Computed values

rutile hafnium oxide
functional: r2SCAN
remark: doubtful
energy relative to the fluorite phase: -46.72 meV/atom

tin telluride, free-standing 2D crystal
functional: revPBE
ionization potential (IP): 4.2 eV